Computed values

Calculations on RbGeBr3 [P4/mbm, #127] with r²SCAN+rVV10 yield a ΔE_f of -1.17 eV/atom.
With r²SCAN+U, we obtain for La2CrVO6 [C2/m, #12] a calculated density of 6.62 g/cm^3 and an energy above the convex hull of competing phases of 4 meV/atom.
Calculations on BaSi2S5 [I-42d, #122] (start: r²SCAN) with G0W0@r²SCAN yield a G0W0-corrected r2SCAN minimum direct band gap of 4.83 eV and a minimum direct gap minus fundamental gap from G0W0 on top of r2SCAN of 0.02 eV.
Calculations on ZrFePo [F-43m, #216] with DFT-r2SCAN yield a volume per atom of 19.9 Å³/atom.
Calculations on Sr3AsCl3 [Pm-3m, #221] with GW (G0W0@HSE06) yield a computed band gap E_g of 3.68 eV.
With DFT-r2SCAN, we obtain for La2V2O3Te2 [I4/mmm, #139] a magnetic moment per atom of 0.00 μB/atom.
With DFT-HSE06, we obtain for Rb2RaSiS4 [I-42m] a computed smallest direct gap of 3.99 eV.
With r²SCAN+U+rVV10, we obtain for CrSbF8 [C2/c, #15] a calculated density of 3.26 g/cm^3 and an energy above the convex hull of competing phases of 47 meV/atom.
With DFT-r2SCAN, we obtain for LaMn2GeSi [I4mm, #107] a maximum on-site magnetic moment of 3.60 μB, a saturation magnetic polarisation J_s of 0.00 T, an absolute value of the spin polarization at E_F of 0.0 % and an E(lowest non-FM order) − E(FM) of -119 meV per magnetic atom.
Calculations on SrTi(BO3)2 [P6_3/m, #176] with DFT-HSE06 yield a computed band gap E_g of 4.82 eV.
Calculations on LiCo5 [C2/m, #12] with DFT-PBE yield a ΔE_f of 0.09 eV/atom.
In experiments on FeO(OH) (Pnma), the refractive index is 2.4 (goethite, at 589 nm) and the size of the birefringence is 0.14 (goethite, at 589 nm, gamma minus alpha). Calculations on goethite (FeO(OH)) [Pnma, #62] (gap: HSE06, wavelength: 589, thickness: 500) with an independent-particle absorption spectrum (r²SCAN, shifted to HSE06's gap) yield a computed absorption onset relative to the band gap of 0.38 eV, a polarization anisotropy of the absorption onset of 0.14 eV, an optical absorption coefficient α at 589 nm of 0.00 per μm, a maximum theoretical power conversion efficiency (PCE) of a solar absorber layer 500 nm thick of 0.6 %, a refractive index at 589 nm of 2.26 and a refractive-index anisotropy at 589 nm of 0.030.